Within r2SCAN, Hf₆O (space group P3̄1c) is found to have a cell length a of 5.550 Å and a c of 10.19 Å.
ordered Ga₀.₈Al₀.₂P (space group Imm2) was studied in MS2 (remark: doubtful: it includes the strain energy of another functional's geometry), where its formation enthalpy equals -0.50 eV atom⁻¹.
Within HSE06@PBE, the ordered CsBr₀.₅I₀.₅ (110) surface (space group P4/mmm) (9.3 Å slab) is found to have a VBM depth below vacuum of 5.78 eV.
the WC-type molybdenum mononitride (112̄0) surface (space group P6̄m2) (7.1 Å slab) was studied in PBEsol, where its DOS at the Fermi level equals 0.701 states/eV per atom.
the ordered Ge₀.₅SiSn₀.₅C (100) surface (space group Imm2) (4.7 Å slab) was studied in PET-OMat-S (machine-learned potential), where its specific surface energy equals 1.52 J/m2.
the ordered Zr₀.₅Ti₀.₅Si (100) surface (space group Pmn2₁) (3.7 Å slab) was studied in PBE, where its average DOS within approximately ±0.2 eV of the Fermi level equals 0.717 states/eV per atom.
Within PBE, a neutral indium-on-scandium antisite defect in ScCdInO₄ (space group Imma) (28 atoms/cell) is found to have an average nearest-neighbor outward relaxation at the defect site of 0.058 Å and a greatest distance moved by any host atom of 0.064 Å.
Cs₂SiCl₃F₃ (space group Fmm2) was studied in PBEsol, where its formation enthalpy equals -2.41 eV atom⁻¹.
the CuSn₄ (110) surface (space group Ccce) (11.4 Å slab) was studied in PBE, where its average DOS within approximately ±0.2 eV of the Fermi level equals 0.466 states/eV per atom.
Within SevenNet-0 (machine-learned potential), Pb substituting for Cu in CuAl (space group P-6m2) (1 in 18) (remark: doubtful: it relaxed to a cell whose proportions differ from the given one's by over 8%) is found to have a substitution energy of 1.69 eV.
Within MACE-MPA-0 (machine-learned potential), ordered Mg₀.₅Zn₀.₂₅Cd₀.₂₅WO₄ (space group C2) is found to have a polycrystalline transverse sound velocity of 2.721 km/s and a θ_D from elastic constants of 395.9 K.
Within SevenNet-0 (machine-learned potential), the (10-10) surface of hcp Co (space group P63/mmc) (12.8 Å film) is found to have a specific surface energy of 2.02 J/m2. As measured, Co (β (HCP), P63/mmc) has a mean surface energy of 2.1 J/m².
A neutral Ba-on-Zr antisite in Ba2ZrTiO6 (space group P4mm) (40-atom cell, from the pure elements) was studied in MACE-MPA-0 (machine-learned potential), where its formation enthalpy equals 8.81 eV.
Within LDA, PtTe (space group R3̄m) (remark: doubtful: it includes the strain energy of another functional's geometry) is found to have a formation enthalpy of -0.34 eV atom⁻¹.
A chromium atom occupying a tungsten lattice site in ordered W₀.₅Mo₀.₅SSe (space group P3m1) (1-in-4 replacement) was studied in PBE+D3(BJ) (remark: doubtful), where its cell length a equals 3.202 Å, its c equals 12.41 Å, its mean distance between the dopant and its 6 nearest neighbours equals 2.393 Å and its per-atom volume change ΔV/V_0 equals -1.051 %.
Within PET-OMAD-S (machine-learned potential), the IrPtSi₂ (010) surface (space group Pmc2₁) (12.0 Å slab) is found to have a specific surface energy of 2.35 J/m2.
Within revPBE, the Ta₂VC₃ (101̄0) surface (space group P3̄m1) (5.4 Å slab) is found to have an average DOS within approximately ±0.2 eV of the Fermi level of 0.380 states/eV per atom.
the ordered AlP₀.₅As₀.₅ (010) surface (space group Cm) (6.0 Å slab) was studied in PBE0@PBE, where its electron affinity equals 4.59 eV.
bismuth triiodide (BiI₃) (space group P3̄1m) was studied in PBE+D3(BJ), where its cell length a equals 7.512 Å, its c equals 6.927 Å, its density equals 5.785 g/cm^3, its mean nearest-neighbor separation equals 3.095 Å and its mean layer spacing equals 6.927 Å. Experimentally, it has a = 7.5, c = 6.9 Å (bimolecular hexagonal cell, electron diffraction). Experimentally, BiI3 (hexagonal, R-3) has a density of 5.8 g/cm³ (298 K).
Hf3Ge3N4O6 (space group Amm2) was studied in r2SCAN+rVV10, where its average electron effective mass equals 0.34 mₑ.
TaNbCo₃Ga (space group P6̄m2) was studied in PBE, where its computed energy gap equals 0.00 eV.
the ordered Mg₀.₂Cd₀.₂Zn₀.₆Se (100) surface (space group Imm2) (8.2 Å slab) was studied in r2SCAN, where its specific surface energy equals 0.42 J/m2.
Within PBEsol, a (110) film of RuIr (about 8 Å thick ({100} on the underlying cubic axes), with Ge for the outermost Ir) is found to have a mean nearest-neighbor separation of 2.654 Å, a distance between the outermost atomic planes of 5.669 Å and a distance from a substituted site to the nearest host atom in the film of 2.684 Å.
A neutral silicon-on-germanium antisite defect in GeSi₂N₄ (space group Cc) (28-atom supercell, referenced to the pure elements) was studied in PBE+D3 (remark: doubtful: it includes the strain energy of another functional's geometry), where its formation enthalpy equals -2.61 eV.